Relaxed structures from a DFT study of a Ge vacancy near the interface of SiO2 on Si0.5Ge0.5(001) strained to Si

They can include metastable forms and reference structures, such as a clean host or a free molecule. Learned potentials proposed many of the starting structures, and made any amorphous part.

A periodic cell (Ge43H6O69Si89, charge +2, net moment 2 μB), relaxed in r2SCAN:
207
Lattice="10.8886 0 0 0 10.8886 0 0.5626 0.159 30.5215" pbc="T T T"
O 2.834 8.14 0.164
O 8.359 2.641 0.283
Si 4.391 4.114 0.617
Si 1.669 7.054 0.586
Si 3.925 9.294 0.614
Si 1.308 1.2 0.692
Si 9.12 9.078 0.734
Si 7.266 1.508 0.764
Si 9.442 3.757 0.831
Si 7.49 7.313 0.752
Si 2.803 5.373 1.879
Ge 5.611 8.195 1.94
Si 8.303 5.468 2.008
Ge 0.107 8.202 1.99
Si 2.802 10.845 2.01
Ge 5.693 2.751 2.072
Si 8.271 10.788 2.14
Ge 0.112 2.608 2.168
Ge 4.201 6.743 3.306
Ge 4.207 1.323 3.388
Si 1.533 4.058 3.385
Si 1.485 9.519 3.43
Ge 9.621 1.247 3.546
Si 7.004 4.13 3.464
Ge 9.681 6.765 3.464
Si 6.863 9.511 3.49
Si 2.875 2.732 4.796
Ge 5.553 5.416 4.843
Si 2.878 8.149 4.767
Si 8.312 2.738 4.859
Ge 0.183 5.368 4.864
Si 8.257 8.162 4.856
Ge 0.134 10.781 4.933
Ge 5.526 10.819 4.929
Ge 1.535 1.36 6.219
Ge 6.959 1.357 6.245
Si 9.664 4.049 6.245
Si 4.188 4.062 6.224
Ge 1.592 6.787 6.237
Ge 6.886 6.806 6.31
Si 4.151 9.41 6.308
Si 9.6 9.464 6.279
Ge 5.586 2.758 7.645
Si 8.314 5.401 7.614
Ge 0.155 8.148 7.643
Si 2.852 10.855 7.627
Ge 0.153 2.73 7.667
Si 2.916 5.402 7.661
Si 8.265 10.829 7.66
Ge 5.415 8.027 7.895
Ge 4.186 1.362 9.013
Si 1.56 4.084 9.033
Si 6.954 4.128 9.021
Ge 9.644 6.769 9.03
Si 1.538 9.514 9.015
Ge 9.613 1.346 9.056
Si 6.909 9.505 9.06
Ge 5.539 5.578 10.333
Si 2.895 2.762 10.442
Ge 11.052 5.394 10.442
Si 8.316 8.19 10.403
Si 8.289 2.788 10.491
Si 2.908 8.258 10.457
Ge 5.578 10.917 10.454
Ge 11.05 10.856 10.495
Si 4.225 4.158 11.787
Ge 1.599 6.784 11.796
Ge 6.983 6.849 11.831
Si 9.617 9.499 11.813
Ge 1.575 1.382 11.854
Ge 6.922 1.431 11.881
Si 9.67 4.093 11.873
Si 4.202 9.602 11.856
Ge 11.001 8.145 13.19
Ge 5.603 8.271 13.214
Si 8.235 10.827 13.178
Ge 11.074 2.75 13.269
Ge 5.574 2.861 13.338
Si 2.932 5.435 13.253
Si 8.333 5.436 13.265
Si 2.87 10.917 13.327
Ge 9.613 1.269 14.502
Si 1.604 4.102 14.643
Ge 4.282 6.872 14.626
Si 1.484 9.46 14.556
Si 7.026 4.182 14.742
Ge 9.653 6.8 14.731
Si 6.933 9.565 14.677
Ge 4.186 1.439 14.8
Si 10.948 10.741 15.86
Si 8.387 2.684 15.961
Si 2.827 8.192 15.973
Ge 11.137 5.409 16.078
Ge 5.83 5.742 16.128
Si 8.285 8.251 16.071
Si 3.029 3.019 16.218
Ge 5.629 10.926 16.164
O 1.09 0.919 16.55
Si 10.094 3.633 17.24
Si 7.328 1.191 17.421
Si 4.247 4.62 17.369
Si 1.841 6.606 17.394
Si 3.996 9.636 17.357
Si 9.454 9.767 17.377
Si 0.812 2.015 17.72
O 2.307 2.673 17.699
Ge 6.972 7.197 17.783
O 3.072 5.647 17.896
O 8.423 10.946 17.893
H 3.07 10.588 18.03
O 5.035 3.986 18.635
H 9.66 4.041 18.585
O 6.825 2.028 18.719
O 1.124 7.232 18.705
O 10.011 8.975 18.693
Si 5.364 8.587 18.895
O 11.216 1.2 19.025
Si 6.344 3.421 19.397
O 7.569 4.492 19.403
O 9.62 6.429 19.459
Si 10.658 7.687 19.456
Si 8.045 6.034 19.669
O 5.962 9.883 19.718
O 4.783 7.547 20.025
Si 10.948 1.251 20.626
O 5.88 3.128 20.894
O 11.074 8.154 20.94
O 9.36 1.203 20.998
O 0.71 2.631 21.118
O 7.778 6.328 21.248
Si 5.664 10.435 21.227
O 0.729 10.793 21.245
O 4.668 0.813 21.274
O 3.289 3.005 21.499
Si 4.59 7.684 21.642
Si 4.736 2.364 21.744
O 7.063 10.924 21.837
O 1.611 4.991 21.893
Si 10.957 9.459 21.896
Si 1.805 3.371 22.043
O 3.066 7.283 21.99
O 4.963 9.215 22.039
Si 8.619 0.273 22.117
O 9.373 9.729 22.125
O 5.55 6.685 22.46
Si 7.041 6.114 22.689
Si 2.354 6.089 22.822
O 7.008 4.557 23.149
O 5.228 2.535 23.277
O 0.795 9.179 23.3
O 1.526 2.827 23.535
O 8.76 0.967 23.561
O 3.495 5.256 23.616
O 1.37 6.708 23.935
O 7.735 6.971 23.874
Si 6.225 3.504 24.114
H 1.979 3.222 24.287
Si 0.686 8.069 24.467
O 10.047 7.737 24.788
Si 8.1 1.201 25.009
O 7.224 2.562 24.965
O 5.358 4.367 25.178
Si 3.931 5.113 25.154
Si 8.604 7.213 25.216
O 7.192 10.795 25.424
O 2.761 4.187 25.807
O 1.387 8.622 25.797
O 4.038 6.559 25.856
O 8.728 5.802 26.026
O 9.321 1.412 26.051
O 7.968 8.355 26.185
O 5.445 8.815 26.216
Si 6.89 9.541 26.414
H 2.837 10.613 26.404
O 0.773 2.66 26.661
Si 4.551 7.654 26.929
Si 2.162 9.434 26.954
Si 2.049 3.543 27.102
Si 10.17 2.218 27.151
O 9.383 3.599 27.507
Si 8.981 5.176 27.493
O 3.268 8.401 27.585
O 3.135 2.602 27.844
O 5.301 4.15 27.934
O 6.926 10.156 27.927
O 5.421 6.835 28.044
O 1.639 4.753 28.091
O 1.104 9.93 28.088
O 10.193 6.025 28.201
O 5.404 1.447 28.266
O 10.371 1.183 28.4
O 7.621 5.341 28.352
Si 4.583 2.814 28.516
Si 6.036 5.444 28.599
Si 6.167 0.212 28.988
Si 0.589 5.511 29.043
Si 11.02 10.746 29.078
O 9.897 9.729 29.692
O 1.402 6.699 29.792
H 7.756 7.229 29.847
O 5.096 10.197 29.819
O 7.247 0.876 29.995
O 4.423 3.109 30.113
O 10.915 4.451 30.124
H 2.443 2.236 30.197
O 5.771 5.362 30.216
O 0.925 0.284 30.429

A periodic cell (Ge43H6O69Si89, net moment 2 μB), relaxed in r2SCAN:
207
Lattice="10.8886 0 0 0 10.8886 0 0.5626 0.159 30.5215" pbc="T T T"
O 2.86 8.142 0.147
O 8.375 2.654 0.265
Si 4.4 4.13 0.641
Si 1.689 7.067 0.601
Si 3.936 9.302 0.633
Si 1.321 1.223 0.716
Si 7.28 1.527 0.775
Si 9.448 3.767 0.847
Si 7.506 7.332 0.773
Si 9.14 9.091 0.757
Si 2.803 5.38 1.879
Si 8.322 5.48 2.012
Ge 0.135 8.216 1.981
Ge 5.623 8.213 1.951
Si 2.812 10.858 2.013
Ge 5.717 2.777 2.064
Si 8.279 10.806 2.13
Ge 0.108 2.618 2.182
Ge 4.209 6.749 3.315
Ge 4.219 1.357 3.378
Si 1.537 4.066 3.403
Si 1.489 9.538 3.442
Si 7.023 4.144 3.479
Ge 9.712 6.779 3.459
Si 6.881 9.536 3.497
Ge 9.623 1.252 3.567
Si 2.887 2.744 4.796
Ge 5.564 5.42 4.839
Si 2.881 8.165 4.753
Si 8.29 8.177 4.827
Si 8.323 2.75 4.867
Ge 0.19 5.382 4.873
Ge 0.144 10.795 4.941
Ge 5.536 10.862 4.902
Ge 1.545 1.371 6.236
Si 4.194 4.073 6.232
Ge 1.609 6.799 6.243
Ge 6.969 1.375 6.26
Si 9.664 4.061 6.266
Ge 6.925 6.828 6.266
Si 4.162 9.46 6.258
Si 9.615 9.471 6.288
Si 8.291 5.411 7.62
Ge 0.166 8.15 7.648
Si 2.854 10.842 7.629
Ge 0.17 2.751 7.677
Ge 5.584 2.77 7.653
Si 2.958 5.443 7.67
Si 8.27 10.831 7.663
Ge 5.432 8.066 7.769
Ge 4.185 1.357 9.019
Si 1.586 4.109 9.04
Si 6.89 4.185 9.043
Ge 9.646 6.764 9.034
Si 1.595 9.452 9.035
Si 6.9 9.494 9.043
Ge 9.623 1.352 9.056
Ge 5.38 5.654 10.329
Si 2.896 2.76 10.441
Ge 11.051 5.389 10.443
Si 3.004 8.109 10.438
Si 8.29 8.169 10.391
Ge 5.559 10.886 10.444
Si 8.259 2.802 10.476
Ge 11.065 10.817 10.478
Ge 1.571 1.367 11.842
Si 4.227 4.137 11.813
Ge 1.581 6.781 11.82
Ge 6.951 6.811 11.818
Si 9.601 9.479 11.8
Si 4.179 9.566 11.85
Ge 6.908 1.412 11.866
Si 9.661 4.084 11.866
Ge 10.977 8.127 13.191
Ge 5.604 8.263 13.207
Si 8.227 10.815 13.164
Ge 11.064 2.734 13.253
Ge 5.562 2.831 13.341
Si 2.907 5.407 13.26
Si 8.319 5.428 13.257
Si 2.865 10.898 13.316
Ge 9.607 1.255 14.494
Si 1.464 9.452 14.547
Ge 4.271 6.861 14.613
Si 1.583 4.079 14.652
Si 7.021 4.161 14.73
Ge 9.635 6.789 14.733
Si 6.924 9.557 14.674
Ge 4.172 1.421 14.803
Si 10.935 10.728 15.855
Si 8.377 2.667 15.955
Si 2.809 8.178 15.962
Ge 11.119 5.396 16.08
Ge 5.815 5.72 16.115
Si 8.272 8.244 16.075
Si 3.016 3.003 16.217
Ge 5.619 10.911 16.167
O 1.078 0.894 16.568
Si 10.078 3.618 17.24
Si 7.319 1.178 17.416
Si 4.233 4.608 17.354
Si 1.829 6.59 17.384
Si 3.984 9.616 17.353
Si 9.441 9.759 17.368
Si 0.802 2.008 17.715
O 2.298 2.657 17.709
Ge 6.95 7.188 17.771
O 3.066 5.641 17.901
O 8.415 10.938 17.907
H 3.065 10.563 18.046
O 5.017 3.979 18.637
H 9.645 4.005 18.594
O 6.818 2.019 18.723
O 1.117 7.217 18.706
O 10.002 8.971 18.697
Si 5.347 8.564 18.887
O 11.217 1.207 19.04
Si 6.329 3.414 19.385
O 7.552 4.487 19.419
Si 10.647 7.676 19.443
O 9.606 6.421 19.465
Si 8.023 6.038 19.655
O 5.949 9.856 19.728
O 4.768 7.535 20.038
Si 10.937 1.241 20.629
O 5.865 3.117 20.889
O 11.062 8.139 20.936
O 9.348 1.186 20.998
O 0.689 2.612 21.162
O 7.763 6.334 21.245
Si 5.654 10.416 21.226
O 0.717 10.781 21.25
O 4.662 0.798 21.286
O 3.276 2.982 21.516
Si 4.58 7.675 21.648
Si 4.732 2.352 21.742
O 7.053 10.903 21.846
O 1.605 4.976 21.904
Si 10.948 9.441 21.889
O 3.056 7.275 22.006
Si 8.61 0.257 22.117
Si 1.796 3.356 22.064
O 4.95 9.206 22.054
O 9.366 9.714 22.134
O 5.539 6.679 22.475
Si 7.036 6.114 22.684
Si 2.345 6.078 22.83
O 7.008 4.554 23.142
O 5.228 2.53 23.276
O 0.795 9.165 23.292
O 8.755 0.962 23.557
O 1.529 2.83 23.565
O 3.487 5.247 23.623
O 1.355 6.694 23.941
O 7.728 6.965 23.877
Si 6.225 3.503 24.108
H 1.984 3.234 24.312
Si 0.68 8.063 24.465
O 10.036 7.745 24.78
Si 8.108 1.205 25.009
O 7.227 2.563 24.957
O 5.36 4.366 25.172
Si 3.935 5.116 25.16
Si 8.598 7.214 25.219
O 7.202 10.8 25.43
O 2.766 4.195 25.819
O 4.051 6.57 25.841
O 1.385 8.617 25.791
O 9.339 1.431 26.033
O 8.737 5.808 26.03
O 7.965 8.36 26.184
O 5.447 8.828 26.215
Si 6.892 9.551 26.428
H 2.837 10.604 26.385
O 0.783 2.672 26.672
Si 4.558 7.66 26.927
Si 2.158 9.434 26.952
Si 2.058 3.554 27.123
Si 10.177 2.226 27.155
O 9.383 3.605 27.498
Si 8.991 5.184 27.504
O 3.267 8.4 27.572
O 3.149 2.612 27.85
O 5.311 4.158 27.929
O 6.93 10.167 27.933
O 5.431 6.839 28.029
O 1.649 4.769 28.098
O 1.099 9.94 28.07
O 10.209 6.029 28.196
O 5.411 1.453 28.26
O 7.626 5.352 28.348
O 10.367 1.179 28.386
Si 4.598 2.823 28.53
Si 6.041 5.451 28.608
Si 6.175 0.226 29.007
Si 0.601 5.524 29.064
Si 11.029 10.755 29.087
O 9.916 9.739 29.701
O 1.414 6.716 29.794
O 5.104 10.208 29.824
H 7.773 7.255 29.864
O 7.261 0.902 29.988
O 4.449 3.122 30.117
O 10.919 4.456 30.123
H 2.457 2.279 30.236
O 5.767 5.38 30.213
O 0.963 0.317 30.4

A periodic cell (Ge43H6O69Si89, charge +1, net moment 1 μB), relaxed in r2SCAN:
207
Lattice="10.8886 0 0 0 10.8886 0 0.5626 0.159 30.5215" pbc="T T T"
O 2.847 8.163 0.159
O 8.378 2.656 0.275
Si 4.403 4.12 0.633
Si 1.684 7.074 0.596
Si 3.933 9.317 0.63
Si 1.321 1.24 0.703
Si 9.134 9.091 0.748
Si 7.284 1.522 0.767
Si 9.458 3.77 0.84
Si 7.509 7.329 0.766
Si 2.806 5.384 1.862
Ge 5.62 8.211 1.933
Si 8.34 5.483 2.009
Ge 0.123 8.223 1.976
Si 2.815 10.887 2.011
Ge 5.719 2.763 2.063
Si 8.279 10.803 2.129
Ge 0.112 2.623 2.185
Ge 4.207 6.753 3.295
Ge 4.221 1.367 3.404
Si 1.548 4.076 3.393
Si 1.47 9.567 3.413
Si 7.048 4.125 3.454
Ge 9.715 6.787 3.47
Si 6.87 9.529 3.484
Ge 9.624 1.252 3.559
Si 2.856 8.184 4.699
Si 2.892 2.781 4.815
Ge 5.589 5.409 4.782
Si 8.275 8.181 4.827
Si 8.332 2.74 4.87
Ge 0.205 5.38 4.873
Ge 0.138 10.808 4.945
Ge 5.534 10.837 4.912
Ge 1.548 1.392 6.228
Si 4.241 4.12 6.231
Ge 1.62 6.835 6.221
Ge 6.909 6.798 6.249
Si 4.109 9.443 6.236
Ge 6.966 1.359 6.256
Si 9.68 4.063 6.26
Si 9.598 9.476 6.281
Ge 5.591 2.763 7.644
Si 8.301 5.406 7.611
Si 3.158 5.67 7.645
Ge 0.152 8.157 7.637
Si 2.844 10.855 7.62
Ge 0.222 2.805 7.683
Ge 5.228 7.865 7.71
Si 8.22 10.783 7.67
Ge 9.63 1.35 9.039
Ge 4.186 1.357 9.01
Si 6.951 4.125 9.033
Si 1.701 4.225 9.019
Ge 9.65 6.76 9.026
Si 6.79 9.376 9.025
Si 1.543 9.5 9.021
Si 2.908 2.777 10.425
Ge 11.071 5.396 10.43
Ge 5.532 5.495 10.426
Si 8.272 8.152 10.376
Ge 5.546 10.864 10.426
Si 8.292 2.769 10.485
Si 2.876 8.231 10.499
Ge 11.042 10.841 10.488
Ge 1.571 1.385 11.832
Si 4.227 4.094 11.849
Ge 1.565 6.778 11.839
Si 9.585 9.477 11.789
Ge 6.914 1.386 11.853
Si 9.681 4.08 11.86
Ge 6.985 6.82 11.855
Si 4.176 9.591 11.871
Ge 10.959 8.132 13.199
Ge 5.591 8.257 13.213
Si 8.223 10.803 13.17
Ge 11.071 2.735 13.262
Si 2.918 5.411 13.266
Si 8.345 5.414 13.272
Si 2.856 10.919 13.326
Ge 5.578 2.797 13.358
Ge 9.607 1.25 14.491
Si 1.46 9.457 14.545
Ge 4.274 6.854 14.627
Si 1.592 4.08 14.657
Si 7.031 4.149 14.735
Si 6.921 9.547 14.68
Ge 4.176 1.411 14.824
Ge 9.64 6.785 14.753
Si 10.935 10.728 15.861
Si 8.383 2.658 15.961
Si 2.806 8.179 15.96
Ge 11.126 5.39 16.09
Ge 5.827 5.714 16.119
Si 8.269 8.237 16.083
Si 3.022 3.003 16.227
Ge 5.618 10.897 16.18
O 1.077 0.902 16.561
Si 10.083 3.612 17.247
Si 7.319 1.172 17.424
Si 4.242 4.607 17.365
Si 1.833 6.591 17.39
Si 3.978 9.607 17.361
Si 9.443 9.754 17.377
Si 0.805 2.002 17.724
O 2.301 2.655 17.712
Ge 6.955 7.18 17.784
O 3.075 5.645 17.895
O 8.415 10.932 17.908
H 3.058 10.562 18.041
O 5.026 3.983 18.643
H 9.642 4.009 18.594
O 6.817 2.019 18.72
O 1.121 7.218 18.708
O 10.007 8.965 18.697
Si 5.345 8.559 18.897
O 11.219 1.192 19.039
Si 6.335 3.411 19.396
O 7.561 4.482 19.419
O 9.613 6.417 19.464
Si 10.653 7.673 19.453
Si 8.034 6.028 19.668
O 5.945 9.857 19.724
O 4.771 7.526 20.04
Si 10.947 1.235 20.634
O 5.873 3.112 20.895
O 11.069 8.139 20.941
O 9.358 1.182 21.002
O 0.704 2.611 21.147
Si 5.66 10.413 21.23
O 4.669 0.795 21.289
O 7.772 6.328 21.251
O 0.729 10.777 21.252
O 3.285 2.983 21.519
Si 4.584 7.668 21.654
Si 4.738 2.348 21.752
O 7.064 10.895 21.836
O 1.61 4.974 21.907
Si 10.959 9.44 21.899
O 3.06 7.271 22.008
Si 8.618 0.254 22.122
Si 1.803 3.354 22.063
O 4.958 9.199 22.052
O 9.377 9.713 22.14
O 5.545 6.67 22.473
Si 7.041 6.108 22.692
Si 2.35 6.074 22.835
O 7.016 4.548 23.146
O 5.236 2.524 23.284
O 0.807 9.161 23.299
O 8.755 0.96 23.56
O 1.528 2.82 23.559
O 3.495 5.244 23.625
O 1.363 6.69 23.948
O 7.731 6.963 23.881
Si 6.234 3.498 24.116
H 1.983 3.218 24.309
Si 0.687 8.059 24.472
O 10.041 7.741 24.779
Si 8.112 1.2 25.014
O 7.234 2.56 24.968
O 5.369 4.365 25.177
Si 3.942 5.111 25.162
Si 8.604 7.211 25.221
O 7.206 10.796 25.435
O 2.775 4.186 25.819
O 1.384 8.612 25.803
O 4.054 6.562 25.851
O 9.343 1.422 26.04
O 8.742 5.803 26.03
O 7.972 8.354 26.19
O 5.452 8.82 26.218
Si 6.897 9.544 26.427
H 2.841 10.602 26.385
O 0.786 2.672 26.672
Si 4.561 7.656 26.932
Si 2.165 9.432 26.955
Si 2.063 3.552 27.121
Si 10.181 2.224 27.155
O 9.386 3.601 27.504
Si 8.993 5.179 27.502
O 3.273 8.399 27.579
O 3.148 2.608 27.857
O 5.308 4.158 27.934
O 6.932 10.157 27.936
O 5.431 6.839 28.043
O 1.658 4.771 28.095
O 1.113 9.941 28.082
O 10.208 6.025 28.203
O 5.42 1.454 28.255
O 7.629 5.349 28.35
O 10.377 1.184 28.394
Si 4.6 2.818 28.526
Si 6.045 5.449 28.608
Si 6.18 0.225 28.998
Si 0.606 5.523 29.057
Si 11.038 10.758 29.088
O 9.92 9.744 29.701
O 1.412 6.719 29.795
O 5.103 10.221 29.827
H 7.785 7.232 29.86
O 7.268 0.896 29.985
O 4.454 3.107 30.12
O 10.938 4.451 30.125
H 2.432 2.304 30.218
O 5.779 5.368 30.219
O 0.963 0.317 30.413

A periodic cell (Ge43H6O69Si89), relaxed in r2SCAN:
207
Lattice="10.8886 0 0 0 10.8886 0 0.5626 0.159 30.5215" pbc="T T T"
O 2.848 8.161 0.148
O 8.374 2.659 0.255
Si 4.395 4.124 0.635
Si 1.683 7.076 0.595
Si 3.929 9.319 0.629
Si 1.314 1.25 0.697
Si 9.128 9.092 0.742
Si 7.282 1.525 0.759
Si 9.453 3.771 0.831
Si 7.497 7.336 0.761
Si 2.798 5.383 1.864
Ge 5.615 8.22 1.937
Ge 5.717 2.764 2.05
Si 8.337 5.487 1.991
Ge 0.119 8.227 1.964
Si 2.81 10.897 1.997
Si 8.278 10.809 2.12
Ge 0.101 2.624 2.182
Ge 4.203 6.755 3.292
Ge 4.218 1.373 3.394
Si 1.534 4.073 3.395
Si 7.053 4.121 3.438
Si 1.459 9.579 3.397
Ge 9.712 6.788 3.455
Si 6.875 9.542 3.484
Ge 9.619 1.253 3.563
Si 2.841 8.197 4.677
Si 2.887 2.776 4.811
Ge 5.597 5.401 4.763
Si 8.284 8.186 4.817
Si 8.328 2.741 4.874
Ge 0.189 5.384 4.87
Ge 0.136 10.811 4.948
Ge 5.532 10.856 4.904
Ge 1.548 1.385 6.242
Si 4.234 4.123 6.21
Ge 1.608 6.84 6.196
Ge 6.917 6.803 6.219
Si 4.109 9.452 6.204
Ge 6.96 1.372 6.27
Si 9.668 4.066 6.273
Si 9.602 9.476 6.291
Si 8.275 5.412 7.62
Si 3.203 5.732 7.595
Ge 5.19 7.824 7.634
Ge 0.167 8.157 7.646
Si 2.847 10.833 7.628
Ge 0.234 2.821 7.692
Ge 5.58 2.789 7.655
Si 8.206 10.774 7.678
Ge 4.183 1.357 9.009
Ge 9.627 1.353 9.047
Si 1.735 4.263 9.006
Ge 9.646 6.76 9.026
Si 6.755 9.341 9.012
Si 6.87 4.206 9.07
Si 1.612 9.429 9.056
Si 2.918 2.795 10.425
Ge 0.194 5.399 10.428
Ge 5.374 5.652 10.432
Si 8.252 8.138 10.379
Ge 5.532 10.845 10.425
Si 8.258 2.8 10.474
Si 3.014 8.076 10.494
Ge 11.065 10.811 10.476
Ge 1.574 1.387 11.819
Ge 6.905 1.381 11.843
Si 9.576 9.472 11.78
Si 4.239 4.11 11.863
Si 9.681 4.08 11.851
Ge 1.563 6.781 11.859
Ge 6.972 6.794 11.869
Si 4.164 9.568 11.878
Ge 10.949 8.127 13.199
Ge 5.605 8.264 13.224
Si 8.222 10.804 13.162
Ge 11.068 2.73 13.251
Si 2.901 5.394 13.282
Si 8.35 5.413 13.275
Si 2.856 10.916 13.321
Ge 5.573 2.792 13.356
Ge 9.605 1.249 14.487
Si 1.45 9.46 14.54
Ge 4.269 6.855 14.621
Si 1.578 4.067 14.67
Si 7.035 4.139 14.731
Si 6.925 9.555 14.688
Ge 4.172 1.411 14.822
Ge 9.638 6.784 14.758
Si 10.93 10.727 15.859
Si 8.383 2.654 15.964
Si 2.797 8.178 15.955
Ge 11.12 5.389 16.1
Ge 5.823 5.706 16.11
Si 8.27 8.239 16.089
Si 3.017 2.998 16.231
Ge 5.615 10.9 16.184
O 1.074 0.897 16.566
Si 10.079 3.609 17.255
Si 7.318 1.169 17.425
Si 4.237 4.606 17.357
Si 1.832 6.589 17.388
Si 3.974 9.605 17.356
Si 9.442 9.755 17.377
Si 0.805 2.001 17.723
O 2.303 2.645 17.724
Ge 6.945 7.18 17.774
O 3.079 5.651 17.901
O 8.411 10.929 17.921
H 3.059 10.554 18.052
O 5.019 3.981 18.643
H 9.639 3.988 18.609
O 6.818 2.018 18.728
O 1.122 7.214 18.714
O 10.009 8.97 18.705
Si 5.337 8.55 18.887
O 11.221 1.189 19.042
Si 6.33 3.412 19.39
O 7.554 4.484 19.427
Si 10.651 7.672 19.448
O 9.607 6.418 19.466
Si 8.024 6.036 19.656
O 5.939 9.846 19.726
O 4.764 7.524 20.043
Si 10.94 1.23 20.63
O 5.865 3.113 20.893
O 11.064 8.131 20.943
O 9.35 1.174 20.996
O 0.689 2.604 21.159
O 7.763 6.336 21.246
Si 5.652 10.407 21.225
O 4.664 0.792 21.288
O 0.72 10.774 21.257
O 3.276 2.975 21.518
Si 4.733 2.346 21.744
Si 4.577 7.668 21.651
O 7.055 10.89 21.84
O 1.603 4.969 21.904
Si 10.951 9.434 21.896
O 3.053 7.271 22.009
Si 8.61 0.248 22.115
Si 1.795 3.349 22.062
O 4.948 9.199 22.056
O 9.369 9.707 22.142
O 5.537 6.672 22.478
Si 7.035 6.111 22.683
Si 2.344 6.071 22.829
O 7.011 4.55 23.14
O 5.228 2.525 23.279
O 0.799 9.157 23.297
O 8.752 0.96 23.552
O 1.527 2.823 23.564
O 3.489 5.24 23.618
O 1.354 6.683 23.944
O 7.727 6.962 23.877
Si 6.228 3.5 24.107
H 1.986 3.225 24.309
Si 0.681 8.053 24.468
O 10.037 7.737 24.779
Si 8.108 1.202 25.006
O 7.229 2.561 24.958
O 5.365 4.367 25.169
Si 3.938 5.111 25.155
Si 8.597 7.21 25.217
O 7.202 10.797 25.426
O 2.771 4.187 25.81
O 4.048 6.564 25.84
O 1.383 8.605 25.797
O 9.34 1.426 26.029
O 8.734 5.804 26.028
O 7.966 8.356 26.182
O 5.447 8.82 26.206
Si 6.891 9.546 26.42
H 2.836 10.596 26.373
O 0.781 2.676 26.665
Si 4.558 7.656 26.923
Si 2.16 9.43 26.949
Si 10.177 2.225 27.149
Si 2.059 3.555 27.116
O 9.38 3.601 27.493
Si 8.989 5.18 27.501
O 3.271 8.399 27.571
O 3.146 2.609 27.846
O 5.306 4.157 27.925
O 6.924 10.16 27.926
O 5.432 6.837 28.026
O 1.656 4.777 28.082
O 1.106 9.943 28.069
O 5.413 1.454 28.249
O 10.207 6.024 28.195
O 7.625 5.347 28.346
O 10.372 1.182 28.381
Si 4.596 2.82 28.524
Si 6.04 5.448 28.605
Si 6.175 0.226 28.996
Si 0.605 5.523 29.054
Si 11.033 10.757 29.082
O 9.915 9.744 29.688
O 1.412 6.719 29.787
O 5.099 10.218 29.818
H 7.767 7.251 29.853
O 7.271 0.897 29.97
O 4.445 3.114 30.112
O 10.936 4.442 30.108
H 2.411 2.318 30.206
O 5.766 5.373 30.21
O 0.964 0.321 30.398
